DFT results

formula	space group	system	theory	remark	result
yttrium-doped HfO2 in the polar Pca2_1 phase, Y on 6.25% of cation sites with compensating V_O on 1.56% of O sites	-	Hf30Y2O63 SQS supercell, one configuration, matched to the polar phase's (001) plane at +2% biaxial strain, own lowest-energy orientation	r²SCAN+rVV10	-	average Bader charge per Y atom 2.24 e; average Bader charge per Hf atom 2.73 e; average Bader charge per O atom -1.37 e
Ti in place of one Si atom 5.1 Å below the Si-terminated C49-TiSi2(021) surface	-	axes a < c < b	rev-vdW-DF2	the real surface would probably be partly covered by its own adatoms	height of Ti relative to the top atomic plane of the clean surface -5.02 Å; deviation of the titanium atom from the regular lattice position 0.07 Å; shortest d(Ti–Si) 2.56 Å; Ti-to-nearest-Ti distance 2.70 Å; Bader charge of the titanium atom 0.97 e; maximum relaxation distance of any host atom 0.20 Å
the reaction Ti(N(CH3)2)3Cp(g) + [AlI3]2(g) + 3 H2(g) → TiAl(s) + AlCp(g) + 3/2 HN(CH3)2(g) + 3/2 CH3NCH2(g) + 6 HI(g)	-	-	ωB97M(2) with measured sublimation enthalpies and rev-vdW-DF2's formation energy of the solid	the same calculation in ωB97M-V missed its lab check	enthalpy change of the reaction at 298 K 10.38 eV
luzonite Ga0.75Al0.25As	P-43m	Mg substituting for Al, ordered alloy	hybrid DFT (HSE06)	not checked against measurements	highest thermodynamically stable charge state 0.00 e; lowest thermodynamically stable charge state -1 e
cubic cerium(IV) oxide	-	Ca substituting for Ce	r²SCAN with HSE06 band edges	r2SCAN misplaces the host's 4f levels; the host's gap may be too narrow; the carriers probably lie mostly on the host's atoms	(2-/+) charge transition level above the VBM 1.06 eV; (2-/+) charge transition level below the CBM 2.57 eV
orthorhombic zirconium disilicide	Cmcm	freestanding 0.48-nm-thick (110)-oriented thin film, 8 atomic planes thick, silicon outermost on each side, initially 0.37 Å from the silicon plane beneath, conduction along [1-10] at 300 K	DFT (r2SCAN)	not checked against measurements; partly reconstructed from the ideal cut	G_ball/W 1.76 G₀/nm; ballistic conductance per unit area 0.286 ×10¹⁵ S/m²; ballistic conductance per unit area normalised by its bulk value 1.27; conductivity relative to bulk at the same constant relaxation time 1.26
cubic rhodium aluminide	Pm-3m	Co substituting for Rh	optB86b-vdW on r²SCAN geometries	not checked against measurements	dissolution energy of Co with elemental bulk Co and Rh as reference states 1.10 eV
interstitial-type O defect near the boundary of non-crystalline Al2O3 on non-crystalline In3GaZn2O8	-	3.6 Å into the amorphous Al2O3 from interface 1, bonded to 1 Al + 1 In + 1 O at charge +1, bonded to 3 Al at charge -2, Fermi level at the VBM of amorphous In3GaZn2O8, against O2 molecules	HISS	one site in one model; not checked against measurements	formation energy, charge state 0 1.35 eV; formation energy, charge state -2 5.90 eV
cubic scandium trialuminide	Pm-3m	L1₂ structure, shear on (001) along [100], all other stresses relaxed	DFT (r2SCAN)	-	change in volume when sheared to 1.4% strain 0.0 %; change in volume when sheared to 3.5% strain 0.1 %; change in volume when sheared to 7% strain 0.5 %; change in volume when sheared to 10.5% strain 1.2 %; change in volume when sheared to 14% strain 2.2 %; change in volume when sheared to 17.5% strain 3.3 %
amorphous InGaZnO_x (In/Ga/Zn molar ratio 3/1/1)	-	O atom (bonded to 3 In and 1 Ga; to 3 In and 1 Zn without the defect; 3.85 Å from the defect) at an O vacancy with one H 3.9 Å away (charge +1; as H on metal; the missing O was bonded to 1 In and 3 Zn; the metals nearest to the vacant site are Zn at 2.0 Å, Zn at 2.1 Å, Zn at 2.4 Å, In at 2.5 Å and In at 3.0 Å)	LAK on r²SCAN geometries	such values missed their lab check; a learned potential made the glass	¹⁷O quadrupolar coupling constant C_Q -1.20 MHz
gaseous NbPhF3	-	name: trifluoro(phenyl)niobium	ωB97M-V//ωB97X-D3(BJ)	not checked against measurements	adiabatic ionization potential 7.16 eV
4H-silicon carbide	-	O–Sc complex (O(C)–Sc(Si)), ground-state configuration in each charge state	DD-r²SCAN	not checked against measurements	defect relaxation volume in charge state -1 at E_F = E_VBM 11.2 Å3; defect relaxation volume in charge state -1 at E_F = E_CBM 10.8 Å3; strain derivative of the defect formation energy, dE_f/dε, for biaxial tension in the (001) plane, q = -1, E_F at the VBM -182 meV/%; lowest slope of formation energy vs. tensile strain among defect orientations, uniaxial stress along [100], charge -1, Fermi level at the valence band maximum -95 meV/%; strain coefficient of the formation energy (tension positive) for uniaxial loading along [100] with free lateral relaxation, most positive over orientations, charge -1, Fermi level at E_V -27 meV/%
polar orthorhombic (Pca21) Hf0.5Zr0.5O2 with Ba on 6.25% of the cation sites and Nb on 12.5% of the cation sites	-	stress-free, one quasi-random Hf13Zr13Nb4Ba2O64 cell, single domain, axis 1 the long one and 3 along the polarization as counted from fluorite	r²SCAN+rVV10	not checked against measurements	second-order elastic constant C44 84 GPa; second-order elastic constant C55 78 GPa; second-order elastic constant C66 107 GPa
amorphous indium-gallium oxide (1:2 In:Ga)	-	Ga atom (bonded to 4 O; 3.89 Å from the defect) at an O vacancy (charge 0; the missing O was bonded to 1 In and 2 Ga; nearest metals Ga at 1.6 Å, In at 1.7 Å, Ga at 1.9 Å, Ga at 3.0 Å and Ga at 3.4 Å)	HSE06 on r²SCAN geometries	such values missed their lab check; a learned potential made the glass; the sign means little, as η is near 1	C_Q(⁷¹Ga) -16.2 MHz
rhombohedral lanthanum aluminum oxide	R-3c	Mg–Sr complex (Mg(Al)–Sr(La)), ground-state configuration in each charge state	hybrid DFT (HSE06)	rough, as the host's stress is far from linear; the pair may not be bound; not checked against measurements	defect relaxation volume in charge state -2 at E_F = E_VBM 8.3 Å3; defect relaxation volume in charge state -2 at E_F = E_CBM 11.2 Å3; strain derivative of the defect formation energy, dE_f/dε, for biaxial tension in the (001) plane, q = -2, E_F at the VBM -147 meV/%; lowest slope of formation energy vs. tensile strain among defect orientations, uniaxial stress along [100], charge -2, Fermi level at the valence band maximum -46 meV/%; strain coefficient of the formation energy (tension positive) for uniaxial loading along [100] with free lateral relaxation, most positive over orientations, charge -2, Fermi level at E_V -25 meV/%
CuBr(110) surface	-	reaction Cu(NH3)* + Br* → Cu vacancy + CuBr(NH3)(g) at a top Cu atom (originally bonded to 3 Br), in-plane supercell area: 1.78 nm2	ωB97M-V//r²SCAN+rVV10	not checked against measurements; the whole slab distorted, so it may not be the real surface	desorption energy of the volatile etch product 1.95 eV
decomposition of HCOOH* to COOH* + H* over Ru(0001) in the presence of coadsorbed cyclopentadienyl (Cp) at 1.3 nm⁻²	-	periodic surface cell of 1.59 square nanometres	harmonic transition-state theory on rev-vdW-DF2	this method missed its lab check on clean surfaces' barriers; any barrier to entering the layer is left out	log10 of the reactive sticking probability at 300 °C, assuming no blocking by the layer 0.0
bare Co(0001)	-	reaction Ti(NMe2)4 → Ti(NMe2)3* + NMe2* (dissociative adsorption), 0.84 nm² cell	RPBE//r²SCAN+rVV10	not checked against measurements	reactant adsorption energy (negative if bound) 1.45 eV; energy change on going from the separated reactants to the product 1.49 eV; reaction energy at the most stable site found, from separated reactants to product 1.24 eV
the reaction IrCp(CO)2* → Ir(cyclo[CCHCHCHCH])(CO)2* + H* on Ir(111) precovered with 5.6 NH per nm²	-	1.61 nm² cell	optB88-vdW//rev-vdW-DF2	the same calculation in rev-vdW-DF2 missed its lab check on clean surfaces' barriers; the layer has a lower arrangement that the search missed; counts from the reactant's rearranged layer; the top may be too high, as its layer is in a higher form than the reactant's; the search may have missed a lower arrangement of the layer	E_TS − E(gas-phase reactant) -0.99 eV
V_O near the orthorhombic HfO2(100)/amorphous SiO2 interface	-	o-HfO2, d = 5.7 Å from interface 2, 3 Hf neighbours	TASK	one site in one model; a nearby site is lower; a lower state of another sort isn't counted; the same calculation in HSE06 missed its lab check	effective U for charge state +1 0.44 eV
Ga2O3 with an amorphous structure	-	Ga atom (neighbours O at 1.82, 1.86, 1.86 and 1.87 Å; nearest metal Ga at 3.11 Å; 4.95 Å from the defect) at an O vacancy with one H 2.1 Å away (charge 0; as H on metal; the missing O was bonded to 3 Ga; the metals nearest to the vacant site are Ga at 1.1 Å, Ga at 1.8 Å, Ga at 3.0 Å, Ga at 3.5 Å and Ga at 3.7 Å)	DFT (r2SCAN)	a learned potential made the glass; this form is never the stable one in HSE06	s contribution to the local spin moment in the PAW sphere 0.001 electrons; atomic p spin population (PAW sphere) 0.001 electrons; n_d↑ − n_d↓ in the atom's PAW sphere 0.000 electrons
Si0.5Ge0.5(100)-(2×1), with one Cl on each dimer atom	-	surface Si atom (bonded to Cl and 2 Ge, and to N of the adsorbate; 1.9 Å below the adsorbate-free surface's top heavy atom) beside reacted NF3 (split into FN (on Ge and Si), F (on Si) and F (on Ge)), coverage 0.82 per nm²	PBEsol ΔSCF on r²SCAN+rVV10 geometries	one random arrangement of the alloy; other products may be lower	Si 2p3/2 core ionization energy (relative to the vacuum level of the surface with no adsorbate, calibrated using one experimental peak) 106.36 eV; Si 2p3/2 BE shift from the substrate signal 0.99 eV
amorphous Ga-Zn oxide (Ga:Zn = 2:1)	-	Ga atom (bonded to 5 O at 1.86 to 2.03 Å), defect-free, quenched sample 4	r²SCAN with semicore states	such values missed their lab check; a learned potential made the glass	C_Q(⁷¹Ga) -8.7 MHz
the gas-phase abstraction Si(OCH3)4 + Br → Si(OCH2)(OCH3)3 + HBr	-	-	ωB97X-D3(BJ)	-	molar reaction entropy Δ_rS at T = 298 K and p = 1 bar 39.3 J/(mol K); ΔZPE of reaction -21.6 kJ/mol
beta-silicon nitride	P63/m	Ta at an interstitial site, total spin moment of 2 μB in the +3 charge state and 3 μB in the +2 charge state	r²SCAN + one-dimensional multiphonon theory with HSE06 coupling	the repulsion is overstated; such values missed their lab check badly, and real capture can be far faster	hole capture cross section by direct multiphonon emission at 300 K for the defect in charge state +2 7.5e-24 cm²
baddeleyite (zirconium oxide)	-	Y–H complex (Y(Zr)–H(i)), ground-state configuration in each charge state	hybrid DFT (HSE06)	the pair may not be bound; not checked against measurements	minimum eigenvalue of the elastic dipole tensor P(q = -2), electron chemical potential at the VBM (positive for a defect that expands the host) 8.4 eV; middle of the three eigenvalues of the elastic dipole P, charge state q = -2, Fermi level pinned at the VBM, P > 0 for expansion 10.3 eV; largest eigenvalue of the defect force-dipole tensor at charge -2, with the Fermi level at the valence band edge (positive when the defect expands the lattice) 20.1 eV
amorphous In-Ga-Zn oxide (In:Ga:Zn = 10:1:1)	-	In atom (bonded to 5 O; 3.96 Å from the defect) at an O vacancy holding one H (charge +1; as H on metal; the missing O was bonded to 3 In and 1 Ga; nearest metals Ga at 1.9 Å, In at 2.3 Å, In at 2.5 Å, In at 2.8 Å and In at 3.5 Å)	HSE06 on r²SCAN geometries	such values missed their lab check, which had only other elements; a learned potential made the glass	C_Q(¹¹⁵In) 241 MHz
initially bare α-quartz SiO2(0001), closed by siloxane bridges, after replacing 7.0 O per nm² by S	-	in-plane supercell area: 1.44 nm2	r²SCAN+rVV10	-	number of severed backbonds in the slab cell 0
wurtzite GaN	P63mc	B on Ga's site next to interstitial N, charge +3, Cs symmetry, local vibrational mode: the highest of 13, shared by the defect's N and B	DFT (r2SCAN)	-	ν_harm(¹⁵N) − ν_harm(¹⁴N) for isotopic substitution of the defect N -26.6 1/cm; harmonic vibrational frequency shift on substituting ¹⁰B for the defect's ¹¹B 16.2 1/cm
cubic cobalt disilicide	Fm-3m	(111) cleavage through a layer of substitutional Re on Co sites, fluorite prototype, 2.05 Re/nm² or 1 per 4 primitive cells in the plane, uncharged cell, cleavage between planes with d = 1.53 Å, Si outermost on both fracture surfaces	RPBE on rescaled r²SCAN geometries	not checked against measurements	W_sep(with Re) − W_sep(pure) per Re atom for rigid cleavage -0.37 eV; maximum traction under rigid separation (estimated at the r2SCAN peak-traction opening) 24.4 GPa; relative shift of the maximum traction from the pure-crystal value, estimated at the opening of maximum traction in r2SCAN -2.9 %
amorphous InGaZnO_x (In/Ga/Zn molar ratio 1/4/1)	-	O atom (bonded to 1 In and 2 Ga at 1.83 to 2.23 Å), quenched structure 8, no defects	LAK on r²SCAN geometries	such values missed their lab check; a learned potential made the glass	¹⁷O quadrupolar coupling constant C_Q 5.20 MHz
amorphous indium-zinc oxide (5:1 In:Zn)	-	In atom (neighbours O at 2.04, 2.11, 2.23 and 2.25 Å; H at 1.89 Å; nearest metal In at 3.08 Å; 1.89 Å from the defect) at interstitial H (charge -1; as H on metal; nearest metals In at 1.9 Å, In at 2.0 Å, In at 2.9 Å, Zn at 3.1 Å and Zn at 3.4 Å)	DFT (r2SCAN)	not checked against measurements; a learned potential made the glass; usually not the lowest form at this charge; without the cell's charged background, about 0.2 eV higher per unit of positive charge; with the core hole its sign may differ	initial-state In 1s core-level binding energy shift relative to the In average in the defect-free film 0.33 eV; initial-state ΔBE(In 1s) vs. the same atom without the defect -0.14 eV